Simulation summary

Q: What does HSE06 on r²SCAN geometries give for an O atom (bonded to 2 In and 1 Ga; 3.94 Å from the defect) at an O vacancy (charge 0; the missing O was bonded to 3 In; nearest metals In at 1.7 Å, In at 2.0 Å, In at 2.3 Å, Ga at 3.0 Å and Ga at 3.5 Å) in amorphous In-Ga-Zn oxide (In:Ga:Zn = 3:2:1) (remark: such values missed their lab check; a learned potential made the glass)?
A: The nuclear quadrupole coupling constant C_Q of ¹⁷O is 5.45 MHz.

Q: What does LAK on r²SCAN geometries give for a Ga atom (bonded to 4 O; to 5 O without the defect; 2.53 Å from the defect) at an O vacancy with one H 4.3 Å away (charge -1; as H on metal; the missing O was bonded to 1 In and 2 Ga; the metals nearest to the vacant site are Ga at 1.6 Å, Ga at 1.7 Å, In at 1.8 Å, Ga at 2.7 Å and Ga at 4.2 Å) in amorphous indium-gallium oxide (1:1 In:Ga) (remark: such values missed their lab check; a learned potential made the glass; metals trap two of the electrons, and in HSE06 such forms are almost never as stable as charge +1)?
A: The quadrupole interaction constant C_Q of the ⁷¹Ga nucleus is -19.6 MHz.

Task: estimate the harmonic transition-state theory on rev-vdW-DF2 result for the reaction CN* → C* + N* on Al/Cu-terminated θ-CuAl2(101) (remark: this method missed its lab check on barriers; the saddle has no imaginary mode on a rigid slab; the surface itself rearranges).
Answer: base-10 logarithm of the forward reaction rate constant in s⁻¹ at 200 °C -2.7, base-10 logarithm of the forward reaction rate constant in s⁻¹ at 300 °C -0.1 and base-10 logarithm of the forward reaction rate constant in s⁻¹ at 400 °C 1.8

Q: What does rev-vdW-DF2 give for the band of the W-F stretch of F bonded to Mo and W (2 modes per cell) at the reacting site before the step WF5* → WF4* + F* (earlier: WF6 dissociates at its bond to F) on pristine Mo(110) (1.1 nm² supercell) (remark: such values missed their lab check in r2SCAN+rVV10)?
A: The intensity-weighted band centre (harmonic) is 486 cm^-1.

Task: estimate the DFT-r2SCAN result for an isolated [110] nanowire with a diameter of 0.95 nm, made of Al2Sc (Fd-3m, cubic) (Al14Sc7 per period, 21 atoms in total).
Answer: proportion of bulk bonds up to 3.76 Å long missing from the unrelaxed as-cut structure 29 % and fraction of atoms with CN < CN_bulk in the ideal bulk-truncated structure 76 %

Q: What does PBE0-D3(BJ)/SMD//B3LYP-D4 give for the aqueous oxidation of the Si-Ge bond of Si(OH)3-GeH3 (a cluster model of SiGe) by H2O2 with HF (3 further explicit waters, etchant at 1 mol/L, its parts already together, multistep oxidation) (remark: this method missed its lab check; ωB97M-V's barriers for Ge and SiGe are far above those from measured etch rates)?
A: The activation free energy at 25 °C (largest rise from the reactants or any earlier minimum) is 80.0 kJ/mol and the per-bond log10 TST rate (rate in s⁻¹) for 1 M preassociated etchant at T = 25 °C is -1.2.

Task: estimate the r²SCAN+rVV10//rev-vdW-DF2 result for the reaction Al(dmap)I* → Al(dmap)* + I* on Al/Cu-terminated η2-CuAl(001) (axes b < c < a) (dmap: 1-dimethylamino-2-propoxide) (remark: the same calculation in rev-vdW-DF2 missed its lab check; the saddle has no imaginary mode on a rigid slab).
Answer: transition-state energy relative to the adsorbed reactant 0.22 eV

Task: estimate the ωB97M-V/SMD//B3LYP-D4 result for Ti–O bond rupture upon HF2⁻ attack on the Ti-silicate model compound TiF3-OSi(OH)3 in aqueous media (3 extra explicit H2O, [etchant] = 1 M, incoming ligand coordinates to the metal first) (remark: this method missed its lab check; in ωB97M-V/SMD it lies below a neighboring minimum, so is no barrier from that side; includes the metal's uptake of water; the metal may hold too few waters; forms with a further bridge, which can be much lower, were left out).
Answer: Gibbs free energy of TS3 (H transfer) relative to the separated reactants at 25 °C -89.1 kJ/mol